DFT results

formula; case; functional; remark; result
bare (100) face of TiN; "reaction [C4H9S]* + InMe3 → Me* + [C4H9S]InMe2 (InMe3 = trimethylindium) at a full inhibitor layer of butanethiol (bound by BuSH → C4H9S* + ½ H2; 5.6 per nm²), 1.78 nm² supercell, gas pressure 10 Pa"; transition-state theory on rev-vdW-DF2//r2SCAN+rVV10; "not checked against measurements; from a constrained structure, not a true saddle; the constraint may raise the top; the reference layer relaxed to a lower form; with estimated vibrations"; log10 of the reaction probability per collision (250 °C) -24.0
a-HfO2 with a surface OH coverage of 6.7 per nm²; "reaction O-H* + MoCl5 → O-MoCl4* + HCl at a full inhibitor layer of acetylacetone (enol) (bound by Hacac + OH* → C5H7O2* + H2O; 3.3 per nm²), 1.19 nm² supercell, gas pressure 10 Pa"; transition-state theory on r2SCAN+rVV10; "not checked against measurements; from a constrained structure, not a true saddle; one patch of a glass that a learned potential made; with estimated vibrations"; log10 of the reaction probability per collision (400 °C) -6.5